Computed values

We ran DFT-HSE06 on a carbon atom occupying a boron lattice site in h-boron nitride (space group No. 194) (at the measured lattice, charge 0, spin 1/2, about C3v symmetry, nucleus: N with 3 B at 1.44 to 1.45 Å, 2.89 Å from the atom with the most spin, mean of 3 alike) and found that its a_iso(¹⁴N) is 0.07 MHz, its dipolar hyperfine coupling T of ¹⁴N (A∥ = A_iso + 2T) is 0.68 MHz, its ¹⁴N quadrupole coupling constant e²qQ/h is -0.17 MHz, its ηQ is 0.72, its atomic spin population (Voronoi partitioning) is 0.012 electrons and its l = 1 component of the spin population in the atom's PAW sphere is 0.008 electrons.
We ran r2SCAN on HSE06 geometries on the vacancy-carbon pair (V_N–C_N) in AlN (aluminum nitride) (charge -1, spin 1/2, about Cs symmetry, nucleus: N with 4 Al at 1.87 to 1.90 Å, 1.9 Å from the atom with the most spin, mean of 2 alike) (remark: in a test radical the isotropic part was over 25% off the all-electron value) and found that its a_iso(¹⁴N) is 16.3 MHz and its dipolar hyperfine coupling T of ¹⁴N (A∥ = A_iso + 2T) is 1.61 MHz.
We ran DFT-HSE06 on the hydrogen-carbon pair (H_i–C_N) in β-silicon nitride (space group No. 176) (charge -1, spin 1/2, on the N site with 3 Si at a mean 1.74 Å, about Cs symmetry, nucleus: N with 3 Si at 1.70 to 1.73 Å, 1.73 Å from the atom with the most spin) (remark: this charge is never the stable one) and found that its a_iso(¹⁴N) is 57.1 MHz, its dipolar hyperfine coupling T of ¹⁴N (A∥ = A_iso + 2T) is 2.24 MHz, its ¹⁴N quadrupole coupling constant e²qQ/h is -1.75 MHz, its ηQ is 0.21, its atomic spin population (Voronoi partitioning) is 0.074 electrons and its site-projected net spin of s character (PAW sphere) is 0.017 electrons.
When the nitrogen-nitrogen pair (N_i–N_i) in GaN (gallium nitride) (charge +1, spin 1/2, about C1 symmetry, nucleus: N with 2 N at 1.34 to 1.40 Å and 1 Ga at 1.87 Å, part of the defect and with the most spin, mean of 2 alike) is calculated with PBEsol on HSE06 geometries, the a_iso(¹⁴N) is 14.4 MHz, the dipolar hyperfine coupling T of ¹⁴N (A∥ = A_iso + 2T) is 20.1 MHz, the ¹⁴N quadrupole coupling constant e²qQ/h is 4.15 MHz and the atomic spin population (Voronoi partitioning) is 0.342 electrons.
When the hydrogen-aluminum pair (H_i–Al_Si) in sinoite (disilicon dinitride oxide) (charge -1, spin 1/2, about C1 symmetry, nucleus: N with 3 Si at 1.71 to 1.74 Å, 2.55 Å from the atom with the most spin) is calculated with DD-PBE0 on HSE06 geometries (remark: this charge is never the stable one), the a_iso(¹⁴N) is 6.32 MHz, the dipolar hyperfine coupling T of ¹⁴N (A∥ = A_iso + 2T) is 1.93 MHz, the ¹⁴N quadrupole coupling constant e²qQ/h is -2.19 MHz and the atomic spin population (Voronoi partitioning) is 0.031 electrons.
We ran PBEsol on HSE06 geometries on the nitrogen-phosphorus pair (N_i–P_Si) in 4H-silicon carbide (4H polytype, charge +1, spin 1/2, on the quasi-cubic site of Si, about C1 symmetry, nucleus: N with 1 C at 1.36 Å and 2 Si at 1.70 to 1.72 Å, part of the defect, 1.36 Å from the atom with the most spin) and found that its a_iso(¹⁴N) is -2.34 MHz, its dipolar hyperfine coupling T of ¹⁴N (A∥ = A_iso + 2T) is 4.85 MHz, its ¹⁴N quadrupole coupling constant e²qQ/h is -3.24 MHz and its atomic spin population (Voronoi partitioning) is 0.082 electrons.